Simulation summary

gaseous AlF(OH)⁻, singlet, anion of: fluoro(hydroxo)aluminium by ωB97X-D3(BJ) → Al-F distance 1.730 Å, Al-O distance 1.786 Å, F-Al-O angle 101 degrees
the gas-phase dissociative electron attachment e⁻ + W(NtBu)2(NMe2) → W(NtBu)2⁻ + NMe2 by PBE0-D3(BJ)//ωB97X-D3(BJ) (remark: not checked against measurements) → thermochemical threshold energy at 0 K 2.72 eV